Computed values

Mg3InGaO6 (R3m); r²SCAN; density: 4.55 g/cm^3; signed distance to the hull of all other phases (positive above): 52 meV per atom; cohesive energy per atom: 4.97 eV atom⁻¹
ferroelectric LiTaO3; r²SCAN; density: 7.45 g/cm^3; signed distance to the hull of all other phases (positive above): -38 meV per atom; cohesive energy per atom: 6.56 eV atom⁻¹ [experimental value: density 7450 kg/m³ (single crystal, trigonal 3m)]
AgSbS (Pnma); r²SCAN; density: 5.33 g/cm^3; signed distance to the hull of all other phases (positive above): 39 meV per atom; cohesive energy per atom: 2.91 eV atom⁻¹
ZnCrP2O7 (P-1); r2SCAN+U; density: 3.96 g/cm^3; signed distance to the hull of all other phases (positive above): 28 meV per atom
Fe-Co compound FeCo6 (C2/m); r²SCAN; density: 8.76 g/cm^3; signed distance to the hull of all other phases (positive above): 6 meV per atom; cohesive energy per atom: 4.77 eV atom⁻¹; Fermi-level density of states: 0.86 per eV per atom
Zn2TeS (Cm); r²SCAN; density: 5.08 g/cm^3; signed distance to the hull of all other phases (positive above): 50 meV per atom; cohesive energy per atom: 2.77 eV atom⁻¹
ScCo3C (scandium cobalt carbide) (Pm-3m); r2SCAN+rVV10; density: 6.96 g/cm^3; signed distance to the hull of all other phases (positive above): 86 meV per atom; cohesive energy per atom: 5.56 eV atom⁻¹; Fermi-level density of states: 0.44 per eV per atom
Tm-Rh-Al compound Tm2Rh3Al9 (Cmcm); r²SCAN; density: 6.48 g/cm^3; signed distance to the hull of all other phases (positive above): -99 meV per atom; Fermi-level density of states: 0.32 per eV per atom